Computed values

formula; symmetry; functional; remark; maximum zone-center phonon frequency (no LO-TO splitting) [cm-1]
ZrTl3Y3Te8; R-3m; PET-OMAD-S (machine-learned potential); without LO-TO splitting; 188